1. α-magnesium: LDA+SOC (remark: doubtful) density of electronic states g(E) within roughly 0.2 eV on either side of the Fermi level 0.395 states/eV per atom
2. Al2AsSb [No. 160]: PET-OMAD-S (machine-learned potential) elastic modulus C44 27.69 GPa
3. Au3Be7Eu [No. 167]: PBE+U heat of formation -0.01 eV atom⁻¹
4. N2NbTi [No. 123]: PBE cell volume per atom 10.2 A^3/atom
5. BaO6SrTiZr [No. 25], uniaxial strain ∥ [001]: +1.5%: vdW-DF-C09 cell volume per atom 13.5 A^3/atom
6. MnAuNiIn [P-43m]: PBE (remark: doubtful: it includes the strain energy of another functional's geometry) relative energy E_rel (reference: F-43m ordering) 5.946 meV/atom
7. tellurium [No. 221], (001) biaxial strain, ε_∥ = -3.6%, ε_⊥ = 0: LDA average Fermi velocity 15.92 10⁵ m/s
8. MgO2Sn [No. 129]: PBE+D3(BJ) cell volume per atom 14.5 A^3/atom
9. stannous fluoride [No. 92]: r2SCAN mean clamped-ion dielectric constant 3.078, n_∞ (orientational average) 1.754, n_e − n_o 0.014
10. As3In4Sb [No. 8], +1% biaxial strain parallel to (001): PET-OMat-S (machine-learned potential) cell volume per atom 31.7 A^3/atom
11. chromium disilicide [No. 225]: AM05 total magnetic moment per atom 0.82 Bohr magnetons per atom
12. TiMo [Cmmm], at 16 GPa: rVV10 calculated band-gap energy 0.00 eV
13. rutile titanium dioxide: PBE0 calculated min. direct gap 4.186 eV [measured: smallest direct gap = 3.2 eV (rutile)]
14. HfNb2O8Ti [No. 35], uniaxial strain ∥ [001]: +3%: MACE-MPA-0 (machine-learned potential) cell volume per atom 12.1 A^3/atom
15. MgSiO3 [C2/m], +2.25% uniaxial strain along [010], other dimensions held: PBE CBM effective mass 0.42 m0
16. O7OsSr3Zr [No. 107]: PBEsol heat of formation -2.60 eV atom⁻¹
17. Sb2SrV [No. 139], +1% biaxial strain parallel to (110): MACE-MPA-0 (machine-learned potential) strain energy per atom 1.521 meV/atom, average in-plane stress (tensile positive) 0.859 GPa
18. ScBiFe2O6 [R3], -3% biaxial strain in the (0001) plane: LDA cell parameter a 5.075 Å, length of lattice vector c 13.91 Å, mass density 7.410 g cm⁻³, mean distance to the closest neighbouring atom 1.947 Å, shortest Bi–neighbor distance in the first coordination shell 2.290 Å, longest Bi–X distance (X = first-shell neighbor) 2.394 Å
19. Ta2V3Cu [P63/mmc]: PBE cell volume per atom 14.8 A^3/atom
20. O6Si2Ti [No. 5]: PET-MAD-S 1.6+D3(BJ) (machine-learned potential) cell volume per atom 13.9 A^3/atom
21. cubic cesium lead chloride [No. 221], -1.6% biaxial strain parallel to (001): PBE calculated band-gap energy 1.99 eV
22. NbGe2 [Fddd], on the lattice of NbSi2: LDA density of states at the Fermi level 0.405 states/eV per atom
23. CoFe [Amm2], -1.2% biaxial strain in the (100) plane: PBEsol cell parameter a 3.994 Å, length of lattice vector b 2.752 Å, length of lattice vector c 11.70 Å, mass density 8.890 g cm⁻³, mean distance to the closest neighbouring atom 2.376 Å, shortest Co–neighbor distance in the first coordination shell 2.370 Å [measured: unstrained CoFe (phase not stated): density = 8.3 g/cm³ (Permendur, nominal 50% Co)]
24. Al3LuO6 [No. 146]: PBE (remark: doubtful) hole eff. mass (directional harmonic avg.) 2.296 m0